Calculated properties

| formula | case | functional | remark | result |
|---|---|---|---|---|
| surface reaction O2(ad) → 2 O(ad) on Ir(111) with coadsorbed cyclopentadienyl at 1.2 nm⁻² | 1.61 nm² cell | rev-vdW-DF2 | not checked against measurements | ΔE_rxn (species adsorbed separately) -2.29 eV |
| vacancy on the Ga site near the interface of Al2O3 and As-terminated In0.5Ga0.5As (001) | 2.4 Å into the In0.5Ga0.5As from interface 1, the upper As-terminated (001) face of In0.5Ga0.5As against Al2O3, at a site bonded to 4 As | TASK | one site in one model; includes a wider rearrangement of the stack; the carrier is trapped on other atoms nearby; not converged with the cell's size; the same calculation in HSE06 missed its lab check | effective correlation energy U for defect charge q = -2 -0.13 eV |
| reaction tmm* → CH2C(CH)CH2* + H* on Al-terminated NiAl(100) | tmm: trimethylenemethane | harmonic transition-state theory on RPBE//rev-vdW-DF2 | - | log10 kf(200 °C) in s⁻¹ -2.8; log10 kf(300 °C) in s⁻¹ 0.0; log10 kf(400 °C) in s⁻¹ 2.0; log10 of the reverse rate constant in s⁻¹ at 300 °C, per site at unit coverages -1.6 |
| GaN(10-10) (one NH2 per top Ga, one H per top N) after HCl adsorption of 2.0 nm⁻² | removal of one surface atom as NH3(g), 0.99 nm² cell | HSE06//r2SCAN+rVV10 | not checked against measurements; an upper bound | removal energy of the most easily removed site found, with surface species providing any ligands 0.83 eV |
| hydroxylated monoclinic HfO2(-111), with 2.3 terminal OH and 2.3 bridging OH per nm² | band of the Si-O stretch of O bonded to Hf and Si (one mode per cell) at the reacting site after the step O-H* + Si2Cl6 → O-Si(SiCl3)Cl2* + HCl (SiCl3 = trichlorosilyl), 1.3 nm² cell | DFT (PBEsol) | not checked against measurements; the product may have lower forms | infrared intensity per cell for polarization perpendicular to the surface 68 km/mol |
| β-Ga2O3 | (Ge_Ga–F_O) defect complex, charge 0, on the O site with 3 Ga at 1.84 to 1.94 Å and the Ga site with 4 O at 1.84 to 1.87 Å, atom: Ga with 1 F at 1.84 Å and 5 O at 1.87 to 2.21 Å, 1.8 Å from the defect | r2SCAN ΔSCF | such values missed their lab check, which had only other elements | Ga 2p binding energy shift with respect to the corresponding site in the pristine bulk 0.20 eV; Ga 2p binding energy minus its site-averaged value in the defect-free lattice 0.15 eV; initial-state component of the gallium 2p XPS chemical shift, referenced to the same crystallographic site in the defect-free host 0.18 eV; final-state contribution to the Ga 2p core-level shift relative to the same site in the perfect crystal 0.02 eV |
| the reaction RhCl(PF3)2* → RhCl(PF3)* + PF3* on Rh(111) precovered with 23.5 B per nm² | 1.57 nm² cell | r2SCAN+rVV10//rev-vdW-DF2 | the same calculation in rev-vdW-DF2 missed its lab check on clean surfaces' barriers; the layer has a lower arrangement that the search missed; the barrier may be far too high, as the path may not begin at the reactant's lowest pose; the surface itself rearranges; the search may have missed a lower arrangement of the layer; the slab's lower magnetic state isn't used | transition-state energy relative to the gas-phase reactant -3.08 eV |
| ligand redistribution SiH2(OCH3)2(g) + AlH3(g) → SiH3OCH3(g) + AlH2(CH3O)(g) | - | transition-state theory with Eckart tunneling on CCSD(T)//ωB97X-D3(BJ) | not checked against measurements; overstated, as the saddle lies below the reactants | log10 of the high-pressure-limit rate constant (cm³ molecule⁻¹ s⁻¹) at 100 °C -9.3; log10 of the high-pressure-limit rate constant (cm³ molecule⁻¹ s⁻¹) at 200 °C -9.5; log10 of the high-pressure-limit rate constant (cm³ molecule⁻¹ s⁻¹) at 300 °C -10.0; log10 of the high-pressure-limit rate constant (cm³ molecule⁻¹ s⁻¹) at 400 °C -10.5 |
| protonolysis reaction Rh(OH)2F4(g) + H2O(g) → Rh(OH)3F3(g) + HF(g) | - | ωB97M-V//ωB97X-D3(BJ) | this method missed its lab check on transition metals' reaction enthalpies | ΔH_rxn at 298 K -15.0 kJ/mol; free enthalpy of reaction ΔrG at 100 °C and 1 bar -10.4 kJ/mol; free enthalpy of reaction ΔrG at 200 °C and 1 bar -9.2 kJ/mol; free enthalpy of reaction ΔrG at 300 °C and 1 bar -8.1 kJ/mol; free enthalpy of reaction ΔrG at 400 °C and 1 bar -7.0 kJ/mol |
| (110) facet of CuCl | ligand transfer Cl* + Zn(C2H5)2 → C2H5* + ZnCl(C2H5), which hands C2H5 to a top Cu atom (originally bonded to 3 Cl), 1.60 nm² cell | transition-state theory on HSE06-D3(BJ)//r2SCAN+rVV10 | r2SCAN+rVV10 missed its lab check on barriers; the products lie above the transition state; the saddle may be that of another motion; the whole slab distorted, so it may not be the real surface | log10 of the rate constant (s⁻¹) from the adsorbed state at 150 °C 3.5; log10 of the rate constant (s⁻¹) from the adsorbed state at 250 °C 5.3; log10 of the rate constant (s⁻¹) from the adsorbed state at 350 °C 6.5 |
| substitutional Y on the Ru site in amorphous Ru70Ta30 | mean over sites | r2SCAN meta-GGA | not checked against measurements; a learned potential made the glass | substitution energy relative to bulk Y and bulk Ru 0.85 eV |
| zircon-type ZrSiO4 | Pt_i | DD-RSH-CAM | a lower state may be missing; spin-orbit coupling matters here, and is left out; less sure for a partly filled d or f shell; a charge may not be stable; this method missed its lab check | ε(+4/+3) − Ev 2.41 eV; Ec − ε(+4/+3) 5.59 eV; ε(+3/+2) − Ev 2.55 eV; Ec − ε(+3/+2) 5.45 eV; ε(+2/+1) − Ev 3.98 eV; Ec − ε(+2/+1) 4.01 eV |